Computed values

Calculations on Au2Ag5Pd2 (P-1) with DFT-r2SCAN yield an electrons per atom (filled shells, Pd 4d) of 9.5, a band centre from the Fermi level (filled shells, Pd 4d) of -2.14 eV, an electrons per atom (filled shells, Ag 4d) of 9.9, a band centre from the Fermi level (filled shells, Ag 4d) of -4.62 eV, an electrons per atom (filled shells, Au 5d) of 9.8 and a band centre from the Fermi level (filled shells, Au 5d) of -4.23 eV. With DFT-r2SCAN, we obtain for Zn9Ti2Y (R-3m) a site moments (Y) of 0.05 μB and a site moments (Ti) of 1.07 μB. With DFT-HSE06, we obtain for ZrPu2Tl3Te6 (C2/m) a calculated band gap of 0.49 eV. With DFT-r2SCAN, we obtain for AgP4N7 (Pmn21) a field gradient Vzz (Ag) of -3.31 ×10²¹ V/m² and a field gradient's asymmetry (Ag) of 0.52. Calculations on AgTaO3 (R3c) with DFT-r2SCAN yield a calculated least direct gap with spin-orbit coupling of 2.29 eV. With DFT-r2SCAN, we obtain for SnPd2Ca8 (C2/m) a mean Bader basin volume (Ca) of 19.2 Å³, a mean Bader basin volume (Pd) of 60.2 Å³ and a mean Bader basin volume (Sn) of 68.5 Å³. Calculations on Y2Mg3Cu4 (C2/m) with DFT-r2SCAN yield an elastic constant (C46) of 0.3 GPa. Calculations on Ru3LiO8 (P21/c) with r²SCAN shifted to the HSE06 gap yield a refractive index at 589 nm (along b) of 4.89, a refractive index at 589 nm (at 37° from a) of 4.64 and a refractive index at 589 nm (at 31° from c) of 5.32. Calculations on RuZr5Sb2 (I4/mcm) with DFT-r2SCAN yield a states at the Fermi level per eV per atom of its element (Zr 4d) of 1.16, a states at the Fermi level per eV per atom of its element (Ru 4d) of 0.88, a states at the Fermi level per eV per atom of its element (Sb 5s) of 0.014 and a states at the Fermi level per eV per atom of its element (Sb 5p) of 0.10. With DFT-r2SCAN, we obtain for SrAu12Al6 (R-3m) a mean Bader charge (Sr) of 1.49 e, a mean Bader charge (Au) of -1.07 e and a mean Bader charge (Al) of 1.89 e. Calculations on Mg2LaGeSi (I4mm) with DFT-r2SCAN yield an electrons per atom (filled shells, La 5d) of 2.4, a band centre from the Fermi level (filled shells, La 5d) of -2.15 eV, an electrons per atom (filled shells, La 4f) of 0.2, a band centre from the Fermi level (filled shells, La 4f) of -1.43 eV, an electrons per atom (filled shells, Ge 4s) of 1.5 and a band centre from the Fermi level (filled shells, Ge 4s) of -8.71 eV. With r²SCAN+rVV10, we obtain for Y4P3 (R-3m) a bulk modulus of 70 GPa. With DFT-r2SCAN, we obtain for GaTlTeO6 (P-31c) a field gradient Vzz (Te) of 3.24 ×10²¹ V/m², a field gradient's asymmetry (Te) of 0.00, a field gradient Vzz (O) of -11.5 ×10²¹ V/m², a field gradient's asymmetry (O) of 0.81, a quadrupole coupling size (O) of 7.10 MHz and a highest NQR line (O) of 1.94 MHz. Calculations on GaMn2S4 (Fd-3m) with DFT-r2SCAN yield an absorption of a small sphere in water (400 to 700 nm) of 7.1 μm²/μm³ and an absorption of a small sphere in water (700 to 1350 nm) of 13 μm²/μm³. With DFT-r2SCAN, we obtain for RhLiK3O4 (C2/c) a mean Bader basin volume (K) of 19.2 Å³, a mean Bader basin volume (Li) of 2.8 Å³, a mean Bader basin volume (Rh) of 17.9 Å³ and a mean Bader basin volume (O) of 16.6 Å³. Calculations on C16H8N4O4 (P-1) with r²SCAN+rVV10 yield a volume of 9.5 Å³ per atom. Calculations on AgS2 (Cc) with r²SCAN shifted to the HSE06 gap yield a calculated onset above band gap of 0.15 eV, an onset of direct absorption at 10 per μm of 3.04 eV, a direct absorption at 589 nm of 0.00 per μm and an efficiency of an ideal solar cell 0.5 μm thick by direct absorption of 8.2 %. Calculations on CoVTa (Amm2) with DFT-r2SCAN yield a magnetic moment of 0.00 μB per atom. With r²SCAN+rVV10, we obtain for C8H5NO (P21/c) an energy above hull of 297 meV/atom, a cohesive energy of 5.42 eV/atom and a density of 1.48 g/cm³. With r²SCAN+rVV10, we obtain for C13H18BrNO2S (P-1) a mean Bader basin volume (C) of 9.4 Å³, a mean Bader basin volume (H) of 6.5 Å³, a mean Bader basin volume (O) of 17.9 Å³, a mean Bader basin volume (N) of 13.0 Å³, a mean Bader basin volume (S) of 5.5 Å³ and a mean Bader basin volume (Br) of 37.1 Å³. Calculations on InPtSr3 (C2/m) with DFT-r2SCAN yield a mean Bader basin volume (Sr) of 25.7 Å³, a mean Bader basin volume (Pt) of 40.6 Å³ and a mean Bader basin volume (In) of 59.7 Å³. With r²SCAN+rVV10, we obtain for HTeO3 (Pna21) a hole density of states mass of 2.0 m_e, an effective density of valence states at 300 K of 7.1e+19 per cm³ and a distance to the next valence band of 0.00 eV. Calculations on YO (R-3m) with DFT-r2SCAN yield an interband ε2 (3 eV) of 2.7 and an interband ε2 (5 eV) of 1.8. With DFT-r2SCAN, we obtain for Zr4GeP2 (Cmcm) a field gradient Vzz (Ge) of 7.68 ×10²¹ V/m², a field gradient's asymmetry (Ge) of 0.66, a quadrupole coupling size (Ge) of 36.4 MHz, a highest NQR line (Ge) of 5.84 MHz, a field gradient Vzz (P) of -1.88 ×10²¹ V/m² and a field gradient's asymmetry (P) of 0.33. Calculations on ZnCeB5O10 (P21/c) with r²SCAN+U yield a bulk modulus of 160 GPa. Calculations on PaAuRbSe3 (Cmcm) with r²SCAN+rVV10 yield a field gradient Vzz (Rb) of 1.54 ×10²¹ V/m², a field gradient's asymmetry (Rb) of 0.81, a quadrupole coupling size (Rb) of 4.96 MHz and a highest NQR line (Rb) of 2.73 MHz. Calculations on Fe5Ge (Cmmm) with DFT-r2SCAN yield a width of hyperbolic range of 0.00 eV and a mean interband ε2 from 800 to 2500 nm of 39. Calculations on TlKRb2F6 (C2/m) with DFT-r2SCAN yield an electron density of states mass of 0.87 m_e, an effective density of conduction states at 300 K of 2e+19 per cm³, a distance to the next conduction band of 3.89 eV, a hole mass of 6.3 m_e, a hole density of states mass of 18 m_e and an effective density of valence states at 300 K of 2e+21 per cm³. With DFT-r2SCAN, we obtain for InIrZr2 (P4/mmm) a bulk modulus of 129 GPa. Calculations on C14H12O2S2 (P-1) with r²SCAN+rVV10 yield a hole mass (at 5° from b) of 3.9 m_e and a hole mass (at 5° from the normal to the bc plane) of 18 m_e. With r²SCAN+rVV10, we obtain for RhLiCs2Cl6 (P-3m1) an electron density of states mass of 7.1 m_e, an effective density of conduction states at 300 K of 4.8e+20 per cm³, a distance to the next conduction band of 0.14 eV, a hole mass of 4.8 m_e, a hole density of states mass of 8.8 m_e and an effective density of valence states at 300 K of 6.5e+20 per cm³. With r²SCAN+rVV10, we obtain for BiHgSrRb (F-43m) a mean Bader basin volume (Rb) of 25.7 Å³, a mean Bader basin volume (Sr) of 23.0 Å³, a mean Bader basin volume (Hg) of 38.8 Å³ and a mean Bader basin volume (Bi) of 53.9 Å³.